First-principles data

1T-SnSe2 [P-3m1], +1% uniaxial strain along [1-100] by PBE+D3(BJ) (remark: without LO-TO splitting) → highest optical phonon frequency at Γ 238 cm⁻¹